Simulation summary

Calculations on B on Ga's site next to interstitial N in wurtzite GaN (P63mc) (charge -1, Cs symmetry) with PBEsol at r2SCAN's lattice yield a shortest N–B bond length at the defect of 1.451 Å.